DFT results

Formula & Symmetry & Method & ΔE$_{f}$ [eV per atom] \\
\hline
hexagonal Co$_{3}$NiCu$_{3}$Zn & P$\bar{6}$m2, #187 & MACE-MPA-0 (machine-learned potential) & 0.08 \\
rhombohedral TaMnMoP$_{3}$ & R3, #146 & SevenNet-0 (machine-learned potential) & -0.64 \\